ordered Mg0.75Hg0.25S (space group P-43m, No. 215); r2SCAN; shear modulus of elasticity 19.3 GPa; E 52.2 GPa; Poisson's ratio ν 0.35; density 3.56 g/cc; bulk modulus (K) 59.3 GPa; elastic anisotropy (universal index) 1.3